DFT results

Within PET-OMAD-S+D3(BJ) (machine-learned potential), Mg3PAs (Cmme) (-2.4% uniaxial strain along [001]) is found to have a V/N of 21.2 Å^3/atom. WMo3N4 (P3m1) (+1.6% biaxial strain in the (0001) plane, other dimensions held) was studied in DFT-LDA, where its density of states within about 0.4 eV of the Fermi energy equals 0.405 states/eV per atom, its E(ε) − E(0) equals 13.59 meV/atom and its average of the two in-plane principal stresses (tension taken as positive) equals 13.53 GPa. HgCdZn<sub>2</sub>Te<sub>4</sub> (Cm) was studied in DFT (PBE), where its CBM effective mass equals 0.05 mₑ. A nanosheet of SnTaSe<sub>4</sub> (uniaxially strained by -1.5% along a shortest lattice vector) was studied in DFT (PBE), where its density of states within about 0.2 eV of the Fermi energy equals 0.404 states/eV per atom, its E(ε) − E(0) equals 1.321 meV/atom and its in-plane uniaxial stress (+ tensile, − compressive) equals -0.751 N/m. SnGeTe<sub>2</sub> (P4/mmm) was studied in DFT-LDA, where its V/N equals 28.1 Å^3/atom. Within DFT (PBE), rhombohedral LaFeO3 (R-3c) (-3% biaxial strain in the (0001) plane) (remark: doubtful) is found to have a calculated band gap of 0.52 eV. Sb<sub>2</sub>AlAs<sub>3</sub> (I-4m2) was studied in HSE06 hybrid DFT, where its calculated band gap equals 0.00 eV. Within PET-OMat-S (machine-learned potential), GaVC2 (P6_3mc, No. 186) (remark: without LO-TO splitting) is found to have a highest-frequency Γ mode without LO–TO splitting of 838 cm^-1. rock-salt SrTe (Fm-3m) (-1.6% biaxial strain in the (001) plane) was studied in DFT (PBE), where its orientationally averaged effective hole mass (harmonic average) equals 0.338 mₑ, its E(ε) − E(0) equals 6.176 meV/atom and its average of the two in-plane principal stresses (tension taken as positive) equals -1.652 GPa. Co<sub>3</sub>Rh<sub>2</sub>Ru (P3m1) was studied in MACE-MPA-0 (machine-learned potential), where its bulk elastic modulus equals 239 GPa. Within rev-vdW-DF2, 2H-WTe<sub>2</sub> (P6<sub>3</sub>/mmc) (+1.5% uniaxial deformation along [1-100]) (remark: without LO-TO splitting) is found to have a highest-frequency Γ mode without LO–TO splitting of 234 cm^-1. AlGa<sub>2</sub>SbAs<sub>2</sub> (Cm) was studied in DFT (PBEsol), where its orientationally averaged effective hole mass (harmonic average) equals 0.097 mₑ. Dy3Mn2Co9B4 (P6/mmm) was studied in DFT (PBE), where its V/N equals 12.0 Å^3/atom. Ir2Si (P63/mmc) (on the lattice of Pt2Si) was studied in r2SCAN meta-GGA, where its density of states within about 0.2 eV of the Fermi energy equals 0.854 states/eV per atom. BeMgSe<sub>4</sub> (P2<sub>1</sub>/c) was studied in PET-OMAD-S (machine-learned potential) (remark: without LO-TO splitting), where its highest-frequency Γ mode without LO–TO splitting equals 333 cm^-1. Within DFT (PBEsol), Ge<sub>2</sub>Si<sub>3</sub> (C2/m) (ε<sub>biax</sub> = -1.2% in the (001) plane) is found to have a longest Si–neighbour distance in the first coordination sphere of 2.401 angstrom and an ε<sub>zz</sub> (z normal to the (001) plane) of 0.871 %. SnCl<sub>4</sub> (P2/c) was studied in PBE+D3(BJ), where its V/N equals 27.2 Å^3/atom. C15 MgZn2 (Fd-3m) was studied in revPBE, where its density of states within about 0.2 eV of the Fermi energy equals 0.233 states/eV per atom. Within SevenNet-0+D3(BJ) (machine-learned potential), In2Ga3N5 (R3m) (-3.6% biaxial strain in the (0001) plane) is found to have a V/N of 12.5 Å^3/atom. NdCoAl4 (Pmma, No. 51) was studied in DFT (PBEsol), where its V/N equals 17.1 Å^3/atom. LuCsF<sub>4</sub> (R-3m) was studied in PBE0@PBE, where its calculated band gap equals 9.90 eV. Within HSE06@PBE, a nanosheet of GeBiSbSe<sub>4</sub> is found to have a calculated band gap of 0.53 eV. Within PET-MAD-S 1.6 (machine-learned potential), Cd<sub>2</sub>SeTe (P-6m2) (under an applied pressure of 1.5 GPa) is found to have a V/N of 25.2 Å^3/atom. As<sub>2</sub>SeTe<sub>2</sub> (R-3m) was studied in PET-OMAD-S+D3(BJ) (machine-learned potential) (remark: without LO-TO splitting), where its highest-frequency Γ mode without LO–TO splitting equals 213 cm^-1.